When LaO6SbZr (P6_322) is calculated with DFT-r2SCAN, the magnetic moment is 0.00 μ_B/atom.
When B3Re7 (P6_3mc) is calculated with DFT-PBEsol, the magnetic moment is 0.00 μ_B/atom.
When As2SSe2 (R-3m) is calculated with r2SCAN+rVV10, the magnetic moment is 0.00 μ_B/atom.
We ran PBE0 on orthorhombic F2Pb and found that its magnetic moment is 0.00 μ_B/atom.
When ScReB4 (P6/mmm) is calculated with DFT-r2SCAN, the magnetic moment is 0.00 μ_B/atom.
We ran DFT-r2SCAN on Be2C5Zr5 (R-3m) and found that its magnetic moment is 0.00 μ_B/atom.
When MnO3Zr (R3c) is calculated with DFT-r2SCAN, the magnetic moment is 0.00 μ_B/atom.
We ran r2SCAN+U on MnO6OsY (P312) and found that its magnetic moment is 0.00 μ_B/atom.
When H2O13Ti6 (C2/m) is calculated with r2SCAN+rVV10, the magnetic moment is 0.00 μ_B/atom.
When CrISe (F-43m) is calculated with DFT-PBE, the magnetic moment is 1.00 μ_B/atom.
When F8HgSc2 (C2/m) is calculated with DFT-r2SCAN, the magnetic moment is 0.00 μ_B/atom.
When F4LiNi (I4_1md) is calculated with DFT-r2SCAN, the magnetic moment is 0.17 μ_B/atom.
We ran r2SCAN+rVV10 on NaCa2N6 (I4/mmm) and found that its magnetic moment is 0.00 μ_B/atom.
When Heusler PbPd2U is calculated with DFT-r2SCAN, the magnetic moment is 0.00 μ_B/atom.
We ran DFT-r2SCAN on NaNbO6Y2 (P2_1/c) and found that its magnetic moment is 0.00 μ_B/atom.
When I6K2Pd (I4/m) is calculated with r2SCAN+rVV10, the magnetic moment is 0.00 μ_B/atom.
We ran r2SCAN+U on Cr3O10V3 (P-1) and found that its magnetic moment is 0.81 μ_B/atom.
When O6OsRbSc (P312) is calculated with DFT-r2SCAN, the magnetic moment is 0.00 μ_B/atom.
We ran DFT-r2SCAN on Sr3Pd2 (P-3m1) and found that its magnetic moment is 0.00 μ_B/atom.
When Li2NaO4Ta (Pmn2_1) is calculated with DFT-r2SCAN, the magnetic moment is 0.00 μ_B/atom.
When Pb2Rh3Sr (P6mm) is calculated with DFT-r2SCAN, the magnetic moment is 0.00 μ_B/atom.
We ran DFT-r2SCAN on Ag3GeO4 (P-43n) and found that its magnetic moment is 0.12 μ_B/atom.
When B2CuLiSe4 (Pc) is calculated with DFT-HSE06, the magnetic moment is 0.00 μ_B/atom.
We ran DFT-PBEsol on BaKS6Ta2 (P-3m1) and found that its magnetic moment is 0.00 μ_B/atom.